We ran ωB97X-D3(BJ) on the reactant complex of the gas-phase ligand exchange AlF3 + SiH3N(CH3)2 → Al(N(CH3)2)F2 + SiH3F (singlet) and found that its d(Si–F) for the bond formed by the reaction is 3.31 Å and its bond order (Mayer) of the Si–F bond formed on going from reactants to products is 0.00.
When the second intermediate in the aqueous cleavage of the Si-F bond of Si(OH)3-F by water (helped by NH3) (3 further explicit waters, etchant at 1 mol/L, associative path; at this point: adduct) is calculated with B3LYP-D4/C-PCM, the Si–F(leaving group) distance is 1.758 Å.